Crystal  Space group  System  Functional  Mean distance to the closest neighbouring atom [Å]  z<sub>max</sub> − z<sub>min</sub> of the slab's atomic positions [Å]  Minimum distance between any two atoms [Å]
copper cadmium aluminum telluride (CuCdAlTe<sub>3</sub>)  Cm, #8  (010) face, film thickness 6.5 Å  hybrid DFT (HSE06)  2.598  4.912  2.526
MnNi<sub>2</sub>Cu intermetallic  I4/mmm, #139  (100) face, film thickness 5.4 Å  DFT (PBEsol)  2.436  3.684  2.384